Calculated properties

At the r2SCAN+rVV10 level, SrSe15O31 (Pm) shows a volume per atom of 14.3 Å^3/atom.

At the HSE level, cubic La1 O6 Os1 Ra2 (Fm-3m) shows a volume per atom of 16.1 Å^3/atom.

At the r²SCAN level, Zr2W3B14 (P-6m2) shows a volume per atom of 9.0 Å^3/atom.

According to r²SCAN, Eu2BS3Br (Ama2) has a volume per atom of 28.0 Å^3/atom.